DFT results

Calculations on vacancy-assisted Ru migration in Ta2N (tantalum nitride) (space group P-31m) (on Ta's site, paired with a vacancy of Ta) with r2SCAN yield a Bader charge of Ru (in the lowest state) of -0.23 e, a magnetic moment of Ru (in the lowest state) of 0.0 μB, a relaxation volume (in the lowest state) of -6.6 Å³ and a shortest Ru-N distance (in the lowest state) of 2.08 Å. With r2SCAN+rVV10, we obtain for polar Pca2₁ ZrO2 containing Co on 9.38% of cation sites together with compensating O-site vacancies on 4.69% of O sites (stress-free, one quasi-random Zr29Co3O61 cell, single domain, axis 1 the long one and 3 along the polarization as counted from fluorite) (remark: not checked against measurements) an elastic constant C44 of 63 GPa, an elastic constant C55 of 68 GPa and an elastic constant C66 of 88 GPa. Calculations on the gas-phase dissociative electron attachment e⁻ + Ga(OMe) → Ga + OCH3⁻ with ωB97M-V//ωB97X-D3(BJ) (remark: not checked against measurements) yield a thermochemical threshold energy at 0 K of 2.55 eV. Calculations on C on Hf's site in HfO2 (space group Pca21) with DD-RSH-CAM (remark: a charge may not be stable) yield a zero phonon line (electron capture at charge +1) of 5.38 eV, a relaxation energy (electron capture at charge +1) of 1.53 eV, a mean phonon energy (electron capture at charge +1) of 54 meV, a lower bound on the Huang Rhys factor (electron capture at charge +1) of 28.0, a classical barrier to nonradiative capture (electron capture at charge +1) of 2.43 eV and an emission peak if radiative (electron capture at charge +1) of 3.85 eV. With LC-ωPBE-D3(BJ)/SMD//B3LYP-D4, we obtain for the H3PO4-assisted hydrolysis of the Si–N bond of Si(OH)2-NH in the Si(OH)2NH(SiH2NH)2 ring (a silicon nitride cluster model) in aqueous solution (3 further explicit waters, etchant at 1 mol/L, an alternative to the lowest path found, associative path) (remark: this method missed its lab check; ωB97M-V's Si-N barriers are far below those from measured etch rates) a Gibbs energy barrier at 25 °C (largest rise from the reactants or any minimum reached first) of 47.8 kJ/mol. With transition-state theory on r2SCAN+rVV10, we obtain for the reaction O-H* + HfCl4 → O-HfCl3* + HCl at a full inhibitor layer of (dimethylamino)trimethylsilane (bound by SiMe3(NMe2) + H* → SiC3H9* + C2H7N; 2.8 per nm²), less one molecule per cell, on amorphous SiO2 film surface with an areal OH density of 4.1/nm² (1.45 nm² cell, gas at 10 Pa) (remark: not checked against measurements; one patch of a glass that a learned potential made; the slab has a lower form; with estimated vibrations) a log10 of the net rate per site in s⁻¹, ignoring competing reactions (150 °C) of 2.7, a log10 of the net rate per site in s⁻¹, ignoring competing reactions (250 °C) of 2.1 and a log10 of the net rate per site in s⁻¹, ignoring competing reactions (350 °C) of 1.7. With PBEsol, we obtain for Li2Pd (space group P6/mmm) (r2SCAN structure) (remark: the lattice has imaginary phonons at 295 K in one or more functionals) a product ρλ of resistivity and mean free path (constant mean free path, along a) of 20.6 ×10⁻¹⁶ Ω m², a product ρλ of resistivity and mean free path (constant mean free path, along c) of 7.29 ×10⁻¹⁶ Ω m² and a product ρλ of resistivity and mean free path (constant mean free path, from the conductivity's mean over directions) of 12.8 ×10⁻¹⁶ Ω m². With r2SCAN+rVV10, we obtain for polar Pca2₁ HfO2 containing Al on 12.5% of cation sites together with compensating O-site vacancies on 3.12% of O sites ((001) film at +2% biaxial strain, one quasi-random Hf28Al4O62 cell) (remark: a more distorted form of the stress-free polar phase is lower) a mean Born effective charge of Al of 3.27 e, a mean Born effective charge of Hf of 5.10 e and a mean Born effective charge of O of -2.52 e.